1. perovskite-type BaTiO3 in which lead replaces 4 of the barium atoms in 8 formula units, one stress-free SQS supercell, P42mc symmetry, apc ≤ bpc ≤ cpc: DFT (PBEsol) (remark: the same calculation in r2SCAN+rVV10 missed its lab check; the cell is polar, so this may be a frozen ferroelectric's response) soft-mode frequency along a 82 cm-1, soft-mode frequency along b 82 cm-1, soft-mode frequency along c 82 cm-1, soft-mode share of the ionic permittivity along a 0.14, soft-mode share of the ionic permittivity along b 0.14, soft-mode share of the ionic permittivity along c 0.11
2. titanium monosilicide (Pnma, orthorhombic), gold diffusion via vacancies, on the Ti site, paired with a V_Ti, axes b < c < a: r2SCAN meta-GGA (remark: not checked against measurements) solute-vacancy binding energy (positive if they attract) 0.58 eV
3. oxygen vacancy with incorporated nitrogen near the interface between amorphous SiO2 and the amorphous InGaZnO4 beneath it, depth in a-InGaZnO4 = 2.2 Å, relative to interface 1: HISS (remark: one site in one model; a lower structure may be missing; the passivant doesn't stay bonded at the defect; includes a wider rearrangement of the stack; an unsure charge correction; not checked against measurements) passivation reaction energy (negative if exothermic) exchanging atoms with N2 molecules (Fermi level at mid-gap of amorphous InGaZnO4) 1.36 eV, passivation reaction energy (negative if exothermic) from NH3, releasing 3/2 H2 (Fermi level at mid-gap of amorphous InGaZnO4) 2.59 eV
4. interstitial-type O defect near the boundary of a SiO2 layer on Si3N4, depth 5.8 Å in amorphous SiO2 measured from interface 1, bonds to 1 O and 1 Si in the 0 charge state and to 2 Si in the -2 state: TASK (remark: one site in one model; shallow levels aren't counted; the defect moves or rebonds away from this site; its depth differs with its charge) stable charge across the gap of amorphous Si3N4 -2 e